Calculated properties

monoclinic gallium sesquioxide, (Li_i–In_Ga) defect complex, charge +1, on the Ga site with 6 O at 1.94 to 2.07 Å, atom: Li with 4 O at 1.74 to 2.28 Å and 3 Ga at 2.33 to 2.56 Å, part of the defect
functional: HSE06 ΔSCF on r2SCAN geometries
remark: such values missed their lab check, which had only other elements
Li 1s XPS chemical shift vs. Li on the Ga site (q = -2): 2.04 eV

w-aluminium nitride, (H_i–Li_Al) defect complex, charge -1, atom: Li with 1 H at 1.76 Å, 4 N at 1.92 to 2.36 Å and 3 Al at 2.56 to 2.57 Å, part of the defect
functional: HSE06 ΔSCF on r2SCAN geometries
remark: such values missed their lab check, which had only other elements
Li 1s XPS chemical shift vs. Li on the Al site (q = -2): 0.92 eV

alpha-quartz silicon(IV) oxide, (Li_i–Ga_Si) defect complex, charge 0, atom: Li with 4 O at 1.91 to 2.00 Å and 1 Si at 2.61 Å, part of the defect
functional: r2SCAN ΔSCF
remark: such values missed their lab check, which had only other elements
Li 1s XPS chemical shift vs. interstitial Li (q = +1): -1.61 eV
initial-state contribution to the Li 1s core-level shift relative to interstitial Li in charge state +1: -1.54 eV
final-state relaxation contribution to the Li 1s BE shift (reference: Li interstitial at charge +1): -0.07 eV

cubic zinc monoselenide, (H_i–Li_Zn) defect complex, charge 0, atom: Li with 3 Se at 2.39 to 2.40 Å, part of the defect
functional: HSE06 ΔSCF on r2SCAN geometries
remark: such values missed their lab check, which had only other elements
Li 1s XPS chemical shift vs. Li on the Zn site (q = -1): 1.01 eV

MgO (Fm-3m), F on O's site next to Li on Mg's site, charge 0, atom: Li with 5 O at 2.00 to 2.16 Å and 1 F at 2.34 Å, part of the defect
functional: PBEsol ΔSCF on r2SCAN geometries
remark: such values missed their lab check, which had only other elements
Li 1s XPS chemical shift vs. Li on the Mg site (q = -1): 0.62 eV